DFT results

[r²SCAN+rVV10] HBr on dehydrated amorphous SiO2 with strained, exposed Si and 1.4 free OH/nm², coverage 0.69 per nm², intact (remark: one small patch, and a learned potential made the glass; the surface is metastable, as it has a lower form): deformation energy of the surface = 0.10 eV, deformation energy of the adsorbate = 0.04 eV, interaction energy of the deformed adsorbate and surface = -0.60 eV, nonlocal dispersion term of the adsorption energy = -0.20 eV, zero-point energy change on adsorption = 0.05 eV, highest harmonic wavenumber of the adsorbate = 1932 cm-1